Calculated properties

Formula & Space group & Theory & Result & experiment \\
\hline
Bi$_{2}$GeO$_{5}$ & Cmc2$_{1}$, #36 & DFT-HSE06 & theoretical minimum direct band gap 3.91 eV & Bi2GeO5 (orthorhombic, Cmc21): optical gap = 3.35 eV (powder, nanostructure, from absorption edge near 370 nm, nanosheet microflowers, UV-vis diffuse reflectance) \\
Cu$_{4}$HfSi$_{2}$(211) & P4$_{2}$/mnm, #136 & DFT-r2SCAN & E$_{vac}$ − E$_{F}$ 4.57 eV & - \\
HfMg & P4/nmm, #129 & optB86b-vdW & mean atomic volume 22.2 A^3/atom & - \\
Zn$_{5}$V$_{4}$(110) & I4/mmm, #139 & DFT-r2SCAN & E$_{vac}$ − E$_{F}$ 4.23 eV & - \\
VGe$_{2}$ & P6$_{2}$22, #180 & DFT-r2SCAN & site magnetic moment (max.) 0.44 μB; saturation magnetization 0.11 T; unsigned degree of spin polarisation at E$_{F}$ 34 %; FM stabilisation energy against the most favourable competing order 8 meV per magnetic atom & - \\
RuLuSr$_{2}$O$_{6}$ & P2$_{1}$/c, #14 & DFT-r2SCAN & crystal density 6.79 g/cm³; formation energy with respect to competing phases -40 meV atom⁻¹; energy of cohesion 5.85 eV atom⁻¹ & - \\
Sc$_{2}$BiO$_{2}$ & I4/mmm, #139 & DFT-r2SCAN & B$_{0}$ 86 GPa & - \\
Cu$_{6}$SrAs$_{4}$ & P$\bar{6}$m2, #187 & optB86b-vdW & crystal density 7.21 g/cm³; formation energy with respect to competing phases 108 meV atom⁻¹; density of states at the Fermi level 0.45 per eV per atom & - \\
ZrSrN$_{2}$ & I4$_{1}$/amd, #141 & AFQMC on cohesion (with the RPA's size correction) & auxiliary-field QMC cohesive energy E$_{coh}$ 5.677 eV atom⁻¹; fraction of the cohesive energy due to electron correlation 46 % & - \\
Mn$_{6}$ScGe$_{6}$(0001) & P6/mmm, #191 & DFT-r2SCAN & γ$_{surf}$ 1.57 J/m^2 & - \\
NH4HCO2 & Pc & DFT-HSE06 & theoretical bandgap energy 6.39 eV & - \\
RuCo$_{3}$Lu$_{2}$ & P6$_{3}$/mmc, #194 & PBEsol+DMFT at 600 K with a fixed double counting & magnetic-ion character at the poorer band edge in DMFT, set to 0 if gapless or if a wide band determines the gap 0.00 % & - \\
C$_{2}$Te$_{2}$F$_{6}$(10$\bar{2}$) & P2$_{1}$/c, #14 & r2SCAN+D4 & γ$_{surf}$ 0.09 J/m^2 & - \\
SrAs$_{2}$O$_{6}$(11$\bar{2}$2) & P$\bar{3}$1m, #162 & DFT-r2SCAN & γ$_{surf}$ 0.79 J/m^2 & - \\
anti-K2NiF4-type Ba$_{4}$Sb$_{2}$O & - & diffusion Monte Carlo on cohesion (with LDA's fixed nodes) & E$_{coh}$ (DMC) 3.93 eV atom⁻¹ & - \\
FeB-type TiSi & Pnma & derived from the RPA on the volume (on r2SCAN's orbitals) & ρ$_{RPA}$ 4.24 g/cm³ & density = 4.32 g/cm³ (X-ray) \\